First-principles data

We ran r²SCAN on a Ga atom (neighbours O at 1.79, 1.83 and 1.88 Å; H at 1.65 Å; nearest metal Ga at 2.96 Å; 1.65 Å from the defect) at an O vacancy holding two H (charge +2; as one H on metal and a hydroxyl; the missing O was bonded to 2 Ga; nearest metals Ga at 1.8 Å, Ga at 2.0 Å, Ga at 2.7 Å, In at 3.3 Å and In at 3.5 Å) in amorphous In-Ga oxide (In:Ga = 1:2) (remark: not checked against measurements; a learned potential made the glass; without the cell's charged background, about 0.2 eV higher per unit of positive charge; with the core hole its sign may differ) and found that its ΔEB(Ga 1s, initial state) with respect to the pristine-film Ga average is 0.74 eV and its initial-state contribution to the Ga 1s binding energy shift, referenced to the same atom with no defect present is 1.14 eV.
We ran HSE06 ΔSCF on r²SCAN+rVV10 geometries on a surface Zn atom (bonded to 4 O; 1.4 Å below the adsorbate-free surface's top heavy atom) beside intact adsorbed ZnEt2 on hydroxylated wurtzite ZnO(0001), with 5.6 bridging OH per nm² (coverage 0.92 per nm²) (remark: its lab check passed, but had no case like this; the slab has an unscreened polarization field; the slab's own field lowers the top's lines by roughly 0.2 eV against the substrate's; its calibration, in a metal, may not carry over; at best metastable, as a reacted form is lower; a bond of the surface opens) and found that its Zn 2p3/2 BE (vs. E_vac of the adsorbate-free surface, one-point calibration to experiment) is 1024.59 eV.
We ran r²SCAN on vacant O site near the boundary between non-crystalline ZrO2 and non-crystalline SiO2 (a-SiO2 side, 0.3 Å from interface 2, local coordination 1 Si + 2 Zr, Fermi level at the valence band maximum of a-ZrO2, O2 molecule reference) (remark: one site in one model; includes a wider rearrangement of the stack; not checked against measurements) and found that its formation energy, charge state +2 is -1.03 eV.
When the gas-phase protolysis Ti(NH2)3F + NH3 → Ti(NH2)4 + HF is calculated with PW6B95-D3(BJ)//ωB97X-D3(BJ) (remark: the same calculation in ωB97M-V missed its lab check on activation energies; the saddle lies below the separated products), the enthalpy barrier at 298 K with respect to the free reactants on the singlet potential energy surface is 73.3 kJ mol⁻¹.
We ran r²SCAN on Na on Ca's site next to interstitial F in CaF2 in Fm-3m (in its lowest form at each charge) (remark: the supercell may bias an open shell's anisotropy; not checked against measurements) and found that its lowest principal value of the elastic dipole tensor for q = +1, EF = E_VBM (positive = expansive) is 4.9 eV, its intermediate principal value of the elastic dipole tensor (positive = expansive) for charge state +1, Fermi level at the VBM is 9.2 eV and its largest principal value of the elastic dipole tensor in charge state +1 with the Fermi level at the VBM (positive for lattice expansion) is 9.7 eV.
We ran HSE on indium-site iridium (Ir_In) in c-indium sesquioxide (charge +2, spin 1, on the In site with 6 O at a mean 2.18 Å, about Ci symmetry) and found that its integrated spin density summed over all In sites is 0.04 electrons, its integrated spin density summed over all Ir sites is 1.26 electrons and its integrated spin density summed over all O sites is 0.70 electrons.
We ran HSE on an O vacancy near an interface of the Hf0.5Zr0.5O2/SiO2/Si(001) stack (2.7 Å into the amorphous SiO2 from interface 2, the first interface of SiO2 with Hf0.5Zr0.5O2, at a site bonded to 2 Si, Fermi level at the VBM of Si, against O2 molecules) (remark: one site in one model; not checked against measurements) and found that its formation energy, charge state 0 is 5.30 eV.
We ran RPBE on H diffusion along the Σ7 (321)[-111] symmetric tilt grain boundary in bcc Mo (remark: the same calculation in r2SCAN missed its lab check) and found that its E(substitutional H) − E(most stable H state there) is 1.35 eV and its relative energy of interstitial H, referenced to the most stable H state there is 0.00 eV.